## amorphous InGaZnO_x (In/Ga/Zn molar ratio 3/2/1), O atom (bonded to 1 In and 2 Ga at 1.83 to 2.08 Å), undefected host, quenched structure no. 2
r2SCAN with semicore states results
remark: such values missed their lab check; a learned potential made the glass
¹⁷O C_Q: 5.01 MHz

## hydrogenated amorphous silicon nitride (SiN:H) with 20% H (modelled as Si44N62H26), reaction Si-N + CH3OH → Si-OCH3 + H-N of one molecule with one Si-N bond, at one 1.79 Å bond picked for a low transition state and for a low product, with the attacked Si bonded to 1 H and 3 N, and the leaving N to 1 H and 2 Si at angles of 109° and 136° to the bond
r2SCAN+rVV10 results
remark: the glass is a bond-switching model; the molecule falls apart with next to no barrier; includes a lasting rearrangement of the glass
reaction-energy zero-point correction ΔZPE (free gas and pristine glass as reference): 0.11 eV